{"compound": "YNaB₈", "space_group": "Cmmm", "method": "DFT (r2SCAN)", "bulk modulus [GPa]": 155}
{"compound": "hexagonal Sb2Te", "space_group": "P-3m1", "method": "r2SCAN+rVV10", "bulk modulus [GPa]": 35}